With optB88-vdW, we obtain for Cu4Zn2Si2S6TeSe in Pm (remark: doubtful: it includes the strain energy of another functional's geometry) an excess enthalpy over a mechanical mixture of Cc Cu2ZnSiS3Te and Cc Cu2ZnSiS3Se of 0.014 meV atom⁻¹.